DFT results

Crystal & Space group & Method & Result \\
\hline
Na2HfTe3O12 & #166 & r²SCAN & average net Bader charge per Na atom 0.93 e; average net Bader charge per Hf atom 2.78 e; average net Bader charge per Te atom 3.52 e; average net Bader charge per O atom -1.27 e \\
Cu4Si & #74 & r²SCAN & average net Bader charge per Cu atom -0.01 e; average net Bader charge per Si atom 0.03 e \\
BiMgO2F & P21/m & r²SCAN & average net Bader charge per Bi atom 1.91 e; average net Bader charge per Mg atom 1.76 e; average net Bader charge per O atom -1.40 e; average net Bader charge per F atom -0.88 e \\
Li8Sb2Te & #71 & r²SCAN & average net Bader charge per Li atom 0.87 e; average net Bader charge per Sb atom -2.54 e; average net Bader charge per Te atom -1.86 e \\
Ag2ThCl6 & Pnnm & r2SCAN+rVV10 & average net Bader charge per Ag atom 0.63 e; average net Bader charge per Th atom 2.61 e; average net Bader charge per Cl atom -0.65 e \\
Rb3GaBi2 & #72 & r2SCAN+rVV10 & average net Bader charge per Rb atom 0.71 e; average net Bader charge per Ga atom 0.17 e; average net Bader charge per Bi atom -1.15 e \\
ScPd4CuGa2 & #123 & r²SCAN & average net Bader charge per Sc atom 1.63 e; average net Bader charge per Pd atom -0.66 e; average net Bader charge per Cu atom 0.22 e; average net Bader charge per Ga atom 0.39 e \\
LaYPdAu & F-43m & r²SCAN & average net Bader charge per La atom 1.44 e; average net Bader charge per Y atom 1.68 e; average net Bader charge per Pd atom -1.49 e; average net Bader charge per Au atom -1.63 e \\
Ta2C & Pnnm & r²SCAN & average net Bader charge per Ta atom 1.04 e; average net Bader charge per C atom -2.09 e \\
Hf2V3Ru & #194 & r²SCAN & average net Bader charge per Hf atom 1.18 e; average net Bader charge per V atom -0.04 e; average net Bader charge per Ru atom -2.25 e \\
Ti6Zn2CN & #225 & r²SCAN & average net Bader charge per Ti atom 1.27 e; average net Bader charge per Zn atom -1.57 e; average net Bader charge per C atom -2.40 e; average net Bader charge per N atom -2.10 e \\
ZnFeSi4O10 & #130 & r2SCAN+U & average net Bader charge per Zn atom 1.42 e; average net Bader charge per Fe atom 1.48 e; average net Bader charge per Si atom 3.36 e; average net Bader charge per O atom -1.63 e \\
YRhGa4 & #51 & r²SCAN & average net Bader charge per Y atom 1.62 e; average net Bader charge per Rh atom -1.16 e; average net Bader charge per Ga atom -0.11 e \\
TiCoRhSi & #216 & r²SCAN & average net Bader charge per Ti atom 1.44 e; average net Bader charge per Co atom -0.19 e; average net Bader charge per Rh atom -1.23 e; average net Bader charge per Si atom -0.02 e \\
CdAlNpO6 & #163 & r²SCAN & average net Bader charge per Cd atom 1.44 e; average net Bader charge per Al atom 2.59 e; average net Bader charge per Np atom 2.92 e; average net Bader charge per O atom -1.16 e \\
Rh2SnP & Pmmn & r²SCAN & average net Bader charge per Rh atom -0.32 e; average net Bader charge per Sn atom 0.62 e; average net Bader charge per P atom 0.01 e \\
Ag2FeGeSe4 & #31 & r²SCAN & average net Bader charge per Ag atom 0.35 e; average net Bader charge per Fe atom 0.96 e; average net Bader charge per Ge atom 1.00 e; average net Bader charge per Se atom -0.66 e \\
TaAu3 & #123 & r²SCAN & average net Bader charge per Ta atom 1.23 e; average net Bader charge per Au atom -0.41 e \\
C4H6EuN3O7 & #154 & r2SCAN+rVV10 & average net Bader charge per Eu atom 2.23 e; average net Bader charge per C atom 1.12 e; average net Bader charge per O atom -1.26 e; average net Bader charge per N atom -0.56 e; average net Bader charge per H atom 0.63 e \\
Co3Ti3Te2O16 & #8 & r2SCAN+U & average net Bader charge per Co atom 1.54 e; average net Bader charge per Ti atom 2.38 e; average net Bader charge per Te atom 3.43 e; average net Bader charge per O atom -1.16 e \\
Y3InN & #194 & r²SCAN & average net Bader charge per Y atom 1.47 e; average net Bader charge per In atom -2.36 e; average net Bader charge per N atom -1.99 e \\
RhAs2 & P21/c & r²SCAN & average net Bader charge per Rh atom -0.12 e; average net Bader charge per As atom 0.06 e \\
La3Sb2S & #71 & r2SCAN+rVV10 & average net Bader charge per La atom 1.59 e; average net Bader charge per Sb atom -1.65 e; average net Bader charge per S atom -1.48 e \\
Y6Ge3Se2S & #12 & r²SCAN & average net Bader charge per Y atom 1.77 e; average net Bader charge per Ge atom -2.05 e; average net Bader charge per Se atom -1.47 e; average net Bader charge per S atom -1.53 e \\
Ba2In2As3 & #12 & r2SCAN+rVV10 & average net Bader charge per Ba atom 1.32 e; average net Bader charge per In atom 0.52 e; average net Bader charge per As atom -1.23 e \\
HfTi4Ir & #12 & r²SCAN & average net Bader charge per Hf atom 0.61 e; average net Bader charge per Ti atom 0.60 e; average net Bader charge per Ir atom -3.00 e \\
Ca3Ge4 & #176 & r²SCAN & average net Bader charge per Ca atom 1.37 e; average net Bader charge per Ge atom -1.03 e \\
La3Co2Zn3 & Cmcm & r²SCAN & average net Bader charge per La atom 1.19 e; average net Bader charge per Co atom -0.78 e; average net Bader charge per Zn atom -0.66 e \\
Sr3Zn3Al2 & #63 & r²SCAN & average net Bader charge per Sr atom 1.27 e; average net Bader charge per Zn atom -1.13 e; average net Bader charge per Al atom -0.21 e \\
YNiAuSi2 & #119 & r²SCAN & average net Bader charge per Y atom 1.74 e; average net Bader charge per Ni atom -0.29 e; average net Bader charge per Au atom -1.35 e; average net Bader charge per Si atom -0.05 e \\
ZrS & #129 & r²SCAN & average net Bader charge per Zr atom 1.48 e; average net Bader charge per S atom -1.48 e \\
Sr2Cu4ZnGe3 & #115 & r²SCAN & average net Bader charge per Sr atom 1.37 e; average net Bader charge per Cu atom -0.28 e; average net Bader charge per Zn atom 0.05 e; average net Bader charge per Ge atom -0.55 e \\